First-principles data

A surface Mo atom (bonded to 2 O and 10 Mo, and to Cl of the adsorbate; 1.1 Å below the adsorbate-free surface's top heavy atom; one of 2 alike) beside reacted TiCl4 (split into Cl2Ti (on Mo and O) and 2 × Cl (on Mo)) on (110) surface of molybdenum with a 2×1 superstructure of oxygen in threefold hollows at half-monolayer coverage (at a coverage of 0.89/nm²) was studied in RPBE ΔSCF on r2SCAN+rVV10 geometries (remark: its lab check passed, but had no case like this; other products may be lower), where its Fermi-referenced Mo 3d5/2 XPS binding energy calibrated to a single measured peak equals 228.25 eV and its binding energy offset of the molybdenum 3d5/2 photoemission peak from the substrate's own peak equals 0.35 eV.